{"formula": "F segregated at the Σ9 (221)[1-10] symmetric tilt grain boundary in bcc Mo", "case": "one solute atom per 0.89 nm²", "xc": "PBEsol", "remark": "the same calculation in r2SCAN missed its lab check", "segregation energy at the most stable site, relative to a substitutional site in bulk Mo (negative = favorable segregation) [eV]": -2.80}